{"compound": "inverse perovskite Ba3PbO", "method": "DFT-PBEsol", "B0 [GPa]": 40}